We ran ωB97X-D3(BJ) on gaseous Mg(NMe2)2⁺ (doublet, cation of: bis(dimethylamido)magnesium) and found that its length of the shortest bond between central Mg and ligand N is 1.852 Å, its center-to-ligand d_max(Mg–N) is 2.060 Å and its angle between two Mg–N bonds is 180 deg.